Crystal  Symmetry  System  Method  Remark  Result
Fe5As  Cmmm  (010) surface, 5.9 Å film  HSE06  doubtful: it includes the strain energy of another functional's geometry  E_surf 2.50 J m-2
AlPt₄La₂Ge₃  P4̄m2, #115  Y_La, sublattice concentration 1/8  r2SCAN  -  lattice parameter a 4.339 Å; unit cell dimension c 10.24 Å; mean distance between the dopant and its 16 nearest neighbours 3.305 Å; relative variation of the volume per atom -0.707 %
CdSiSb₂  I4̄2d, #122  vanadium on the silicon site, sublattice concentration 1/8  CAM-B3LYP  doubtful  calculated largest Eg near the Fermi energy 2.378 eV; total spin moment ms of the cell 1 Bohr magnetons
Al₄CaBaSe₄Te₄  C222, #21  -  MACE-MPA-0 (machine-learned potential)  -  maximum zone-centre phonon frequency ω_max of the modelled cell 377.2 1/cm
AlCo₂Ti₂  P4/mbm, #127  (100)-oriented surface, slab thickness = 10.1 Å  LDA  -  electron work function 3.92 eV
WV₂  P3̄m1, #164  -  SevenNet-l3i5 (machine-learned potential)  -  mean atomic volume 14.3 Å3/atom
TaPd2  Immm  Fe substituting for Pd, 1 in 18  r2SCAN+rVV10  -  DOS near EF (about ±0.4 eV) 0.600 states/eV per atom; spin polarization ratio near the Fermi energy -8.73 %; total spin moment ms of the cell 2.587 Bohr magnetons; maximum spin magnetic moment on a single atom 2.896 Bohr magnetons
GaZr₂N  P6₃/mmc, #194  -  HSE06  -  DOS near EF (about ±0.4 eV) 0.294 states/eV per atom
NiIr₄W₅  P4/mmm, #123  (110)-oriented surface, slab thickness = 7.7 Å  r2SCAN  -  E_surf 3.53 J m-2
AlNbC  P4/nmm, #129  (110)-oriented surface, slab thickness = 8.9 Å  r2SCAN  -  ⟨dNN⟩ 2.070 Å; slab thickness d between the centres of the outermost atoms 6.908 Å; shortest nearest-neighbor distance 2.010 Å
CsCl-type ruthenium monosilicide  -  Ag_Ru, sublattice concentration 1/16  r2SCAN  -  lattice parameter a 2.930 Å; mean distance between the dopant and its 8 nearest neighbours 2.601 Å; relative variation of the volume per atom 1.662 %
SnGeTe₂  Cm, #8  -  HSE06  -  lattice parameter a 7.858 Å; lattice parameter b 4.317 Å; unit cell dimension c 28.54 Å
Ti5Ta  P-62m  (10-10) surface, 13.0 Å film  HSE06  doubtful: it includes the strain energy of another functional's geometry  E_surf 1.98 J m-2
RhNbAs₂  Pnma, #62  Co_Rh, sublattice concentration 1/8  HSE06  -  ΔE_sub 1.44 eV
Cu₂Au₃Zr₃  P6̄2m, #189  Hf_Zr, sublattice concentration 1/9  rev-vdW-DF2  doubtful: it includes the strain energy of another functional's geometry  ΔE_sub 0.02 eV
Ag₂RbKO₄  Amm2, #38  -  r2SCAN  -  isotropic shear modulus μ (Hill approximation) 14.65 GPa; VRH-averaged elastic modulus E 38.31 GPa; enthalpy of mixing ΔH_mix from the Cmcm end members RbAgO₂ and KAgO₂ 5.856 meV/atom; ν (Hill average) 0.308; polycrystalline longitudinal elastic wave velocity vl 3.546 km s⁻¹; shear sound speed (polycrystalline) 1.867 km s⁻¹
In₈Cu₄Ca  C2/m, #12  -  HSEsol  -  DOS near EF (about ±0.4 eV) 0.281 states/eV per atom
Cd4HgS5  Imm2  (100) surface, 8.3 Å film  LDA  -  conduction band minimum below the vacuum level 4.78 eV
TaLaSrBaO₆  Cm, #8  -  SCAN  doubtful: it includes the strain energy of another functional's geometry  enthalpy of mixing ΔH_mix from the C2/m end members Ba₂LaTaO₆ and Sr₂LaTaO₆ 5.364 meV/atom
In₂ZrSc₉  P4/mmm, #123  -  revTPSS  -  DOS near EF (about ±0.4 eV) 1.357 states/eV per atom
Pd4Au5  -  (001) film, about 12 Å thick ({100} on the underlying cubic axes), with Zn for the outermost Au  HSE12  doubtful  electron work function 4.65 eV
MgCdZnO3  P2/m  -  PBEsol+D3  -  calculated largest Eg near the Fermi energy 0.532 eV; calculated HOMO-LUMO gap 0.532 eV
Ba3CaO4  Pm-3m  -  rigid-ion Morse (force field)  doubtful: the cell and its end members may not have kept one structure  enthalpy of mixing ΔH_mix from the Fm3̄m end members BaO and CaO 122.3 meV/atom
Mn3P  Cmcm  (001) surface, 5.2 Å film  PBEsol  not the ground state; doubtful  electron work function 4.49 eV
SnGe₄SiN₈  F4̄3m, #216  -  PBEsol  -  bulk modulus B0 232 GPa
InCu₄Ca  F4̄3m, #216  Sr_Ca, sublattice concentration 1/4  SevenNet-l3i5 (machine-learned potential)  -  ΔE_sub 0.61 eV
Zn₂CdMgS₄  P3m1, #156  -  PBEsol  -  elastic stiffness coefficient c13 45.41 GPa; elastic stiffness coefficient c33 120.6 GPa; elastic stiffness coefficient c44 19.63 GPa; ν (Hill average) 0.343
HgCd₃S₄  Pm3̄m, #221  -  RPA@r2SCAN  doubtful: the cell and its end members may not have kept one structure  enthalpy of mixing ΔH_mix from the Fm3̄m end members CdS and HgS 7.578 meV/atom
Ta₄CN₃  P6̄m2, #187  (112̄0)-oriented surface, slab thickness = 4.4 Å  r2SCAN+SOC  -  E_surf 3.34 J m-2
Y4Ge2N  I4/mmm  -  SevenNet-0 (machine-learned potential)  -  isotropic shear modulus μ (Hill approximation) 32.43 GPa; VRH-averaged elastic modulus E 86.60 GPa; elastic stiffness coefficient c11 164.0 GPa; elastic stiffness coefficient c12 54.26 GPa; elastic stiffness coefficient c13 49.93 GPa; elastic stiffness coefficient c33 153.4 GPa
CuCsSe  Cmcm, #63  (100)-oriented surface, slab thickness = 10.9 Å  HISS+SOC  doubtful: it includes the strain energy of another functional's geometry  E_surf 0.24 J m-2
InIr₂W  P4/mmm, #123  -  PBEsol  -  E_f -0.21 eV per atom